First-principles data

VAu3SSe3 in R3m by HSE06 => ρ 6.987 g/cm³, average distance from each atom to its closest neighbor 2.373 Å, lattice parameter along the a axis 8.393 Å, lattice constant c 10.64 Å, Au-site bond length averaged over the 4 nearest neighbours 2.531 Å
Pd2NiTi in P4/mmm, under an applied pressure of 6 GPa by GGA-PBEsol => lowest optical phonon frequency at Γ (imaginary shown as negative) 142.8 1/cm
CuNb2S5O in P1, +4.5% uniaxial strain along [010] by r²SCAN => lattice parameter along the a axis 4.962 Å, unit-cell parameter b 6.310 Å, lattice constant c 7.392 Å, ρ 3.615 g/cm³, average distance from each atom to its closest neighbor 2.168 Å, maximum first-shell bond length around oxygen 2.021 Å
BiCd2Ag3O6 in C2/m, ε_biax = -3% in the (010) plane by HSE06 (remark: doubtful) => calculated minimum direct band gap 0.977 eV
O3-sodium cobalt oxide, ε_biax = -1% in the (0001) plane by PET-MAD-S 1.6+D3(BJ) (machine-learned potential) => energy relative to the unstrained structure 2.206 meV atom⁻¹, half-trace of the in-plane stress tensor (compression negative) -3.933 GPa
scheelite-type bismuth arsenate by r²SCAN => lowest optical phonon frequency at Γ (imaginary shown as negative) 77.29 1/cm
Fe2Co in I4/mmm, at 16 GPa by HSE06 (remark: without LO-TO splitting) => maximum zone-center phonon frequency (no LO-TO splitting) 365 1/cm
tungsten mononitride (WN) in P6_3mc by r²SCAN (remark: without LO-TO splitting) => maximum zone-center phonon frequency (no LO-TO splitting) 640 1/cm
MnCrCaP2 in I-4m2, ε_biax = +1.5% in the (100) plane by HSE06 => density of electronic states g(E) within roughly 0.2 eV on either side of the Fermi level 0.336 states/eV per atom, spin polarisation near the Fermi level 19.22 %, maximum local spin moment 3.872 Bohr magnetons, energy relative to the unstrained structure 2.684 meV atom⁻¹, half-trace of the in-plane stress tensor (compression negative) 1.395 GPa
GaAuS2 in R-3m by PET-OMAD-S (machine-learned potential) => bulk modulus 76 GPa
ZnAsS3 in C2/m by rVV10 (remark: without LO-TO splitting) => maximum zone-center phonon frequency (no LO-TO splitting) 384 1/cm
CoRhFeSi in F-43m, [001] axis strained uniaxially by -1% by rev-vdW-DF2 => net magnetization 1.17 μ_B/atom
ordered YSc0.5In0.5N2 in P4/mmm by optB86b-vdW => E_form -1.42 eV atom⁻¹
cobalt(II) oxide (CoO) in P4_2/mmc, at the lattice parameters of CrO by HSE06 => net magnetization 1.50 μ_B/atom
HgLaMg2P3 in P6_3/mmc by PET-MAD-S 1.6 (machine-learned potential) (remark: without LO-TO splitting) => maximum zone-center phonon frequency (no LO-TO splitting) 355 1/cm
Cu2AuPtPd in Cm by PET-OMat-S (machine-learned potential) => arithmetic mean of the Voigt and Reuss shear moduli 42.70 GPa, modulus of elasticity (Hill average) 117.8 GPa, highest zone-center phonon frequency of the computed cell 195.6 1/cm, Pd2AuCu2–Pt2AuCu2 mixing energy (C2/m endmembers as reference) -1.765 meV atom⁻¹, isotropic Poisson ratio (VRH) 0.379, isotropic aggregate VP 3.928 km s⁻¹
ScAsO3 in R3m by SevenNet-0+D3(BJ) (machine-learned potential) => arithmetic mean of the Voigt and Reuss shear moduli 29.47 GPa, modulus of elasticity (Hill average) 79.62 GPa, elastic stiffness constant C11 165.9 GPa, elastic stiffness constant C12 99.53 GPa, elastic stiffness constant C13 54.31 GPa, elastic stiffness constant C33 100.7 GPa
YSc2InN4 in P4mm by PBE0 => calculated Eg 2.18 eV
TiSc2N in Immm by r²SCAN => cell volume per atom 17.0 Å3/atom
EuSrSb2As2 in Pm by HSE06 (remark: doubtful) => spin polarisation near the Fermi level 5.23 %
Fe2MnGe3 in Cmmm by HSE03 => calculated Eg 0.00 eV
ordered In0.5Al0.5P in I-42d by LDA => cell volume per atom 22.2 Å3/atom
GaIn2P3 in I-4m2, under an applied pressure of 1 GPa by PBEsol0 => calculated minimum direct band gap 2.237 eV
CuNiCaSi2 in I-4m2 by HSE06 => elastic stiffness constant C33 178.8 GPa, elastic stiffness constant C44 62.19 GPa, isotropic Poisson ratio (VRH) 0.267, isotropic aggregate VP 6.292 km s⁻¹, S-wave velocity of the polycrystalline material 3.548 km s⁻¹, Debye temperature from elastic constants 469.3 K